{"compound": "pristine AlN(10-10)", "system": "ordered monolayer of the sulfonic acid C18H38O3S (R-SO3H → RSO3* + H*, R = octadecyl, H* on a surface anion), molecules packed at 2.59 per nm², 2 to a cell", "method": "rev-vdW-DF2", "remark": "not checked against measurements", "energy change per molecule on reaction of the gas with the uncoated surface (negative if energy is released) [eV]": -6.27, "ΔE_rxn per unit area (vs uncoated surface + gas, negative if exothermic) [eV/nm²]": -16.3}
{"compound": "bare Al(111)", "system": "ordered monolayer of the alkyne C10H18 (R-C≡CH → RCC* + ½ H2, R = octyl), 4.84 molecules per nm², 1 per cell", "method": "rev-vdW-DF2", "remark": "not checked against measurements; a thicker slab binds a little more weakly", "energy change per molecule on reaction of the gas with the uncoated surface (negative if energy is released) [eV]": -1.09, "ΔE_rxn per unit area (vs uncoated surface + gas, negative if exothermic) [eV/nm²]": -5.3}